Simulation summary

[HSE06] Si-I, Pt_Si-F_i pair, charge 0, spin 1/2, about Cs symmetry, nucleus: Si with 4 Si at 2.36 Å, 5.93 Å from the atom with the most spin, mean of 2 alike (remark: sensitive to the k-mesh; the isotropic part lacks core polarization): smallest-magnitude principal value of the ²⁹Si hyperfine tensor = -25.0 MHz, ²⁹Si A-tensor principal component of second-largest magnitude = -25.7 MHz, largest-magnitude principal value of the ²⁹Si hyperfine tensor = -38.0 MHz
[HSE06] Si2N2O (Cmc2_1, #36), point defect V_O, charge -1, spin 1/2, about C1 symmetry, nucleus: Si with 3 N at 1.79 to 1.84 Å and 1 Si at 2.38 Å, with the most spin (remark: the isotropic part lacks core polarization): smallest-magnitude principal value of the ²⁹Si hyperfine tensor = -24.2 MHz, ²⁹Si A-tensor principal component of second-largest magnitude = 33.1 MHz, largest-magnitude principal value of the ²⁹Si hyperfine tensor = 35.8 MHz
[HSE06] β-Si3N4 (P6_3/m, #176), Mg_Si-V_N pair, charge 0, spin 1/2, on the N site with 3 Si at a mean 1.73 Å, about Cs symmetry, nucleus: Si with 3 N at 1.69 Å, 3.42 Å from the atom with the most spin (remark: this charge is never the stable one; the isotropic part lacks core polarization): smallest-magnitude principal value of the ²⁹Si hyperfine tensor = -108 MHz, ²⁹Si A-tensor principal component of second-largest magnitude = -108 MHz, largest-magnitude principal value of the ²⁹Si hyperfine tensor = -164 MHz
[HSE06] 4H-SiC, C_i-C_i pair, 4H polytype, charge +1, spin 1/2, about Cs symmetry, nucleus: Si with 5 C at 1.78 to 2.06 Å and 2 Si at 2.64 Å, 1.78 Å from the atom with the most spin (remark: the isotropic part lacks core polarization): smallest-magnitude principal value of the ²⁹Si hyperfine tensor = -39.9 MHz, ²⁹Si A-tensor principal component of second-largest magnitude = -42.0 MHz, largest-magnitude principal value of the ²⁹Si hyperfine tensor = -85.8 MHz
[HSE06] alpha-quartz SiO2 (P3221), interstitial Si, charge +3, spin 1/2, about C1 symmetry, nucleus: Si with 3 O at 1.58 to 1.78 Å and 1 Si at 2.61 Å, part of the defect and with the most spin (remark: this charge is never the stable one; the isotropic part lacks core polarization): smallest-magnitude principal value of the ²⁹Si hyperfine tensor = -1841 MHz, ²⁹Si A-tensor principal component of second-largest magnitude = -1847 MHz, largest-magnitude principal value of the ²⁹Si hyperfine tensor = -2009 MHz